Simulation summary

Calculations on K2SrMnV2O8 in P-3m1 with PBEsol yield a volume per atom of 14 Å³/atom.
With SevenNet-l3i5 (machine-learned potential), we obtain for Ba3La3YO9 in R3 a volume per atom of 20 Å³/atom.
With PBEsol, we obtain for C3Si5 in Pmm2 a volume per atom of 13 Å³/atom.
Calculations on SnPb2TeO4Br2 in Amm2 ((100) biaxial strain, ε = -2.4%) with HSE06 yield a volume per atom of 20 Å³/atom.
With LDA, we obtain for La4Zn2Al in R-3m a volume per atom of 27 Å³/atom.
Calculations on GeTiSe3 in R-3 (under 4.5 GPa pressure) with rev-vdW-DF2 yield a volume per atom of 21 Å³/atom.
Calculations on MgTaAu6 in P4/mmm with SevenNet-0 (machine-learned potential) yield a volume per atom of 18 Å³/atom.
With r2SCAN, we obtain for NiZrO3 in R-3 a volume per atom of 11 Å³/atom.
Calculations on ordered Sc2S0.5Se2.5 in C2/m (uniaxial [100] strain of +0.8%) with PET-OMAD-S (machine-learned potential) yield a volume per atom of 23 Å³/atom.
Calculations on TaNb2W4Cu in R-3m with PBEsol yield a volume per atom of 16 Å³/atom.
With optPBE-vdW, we obtain for Cs2CaCd2S4 in C2/m a volume per atom of 30 Å³/atom.
With PBEsol+D3, we obtain for C14H4Br6N4 in P-1 a volume per atom of 14 Å³/atom.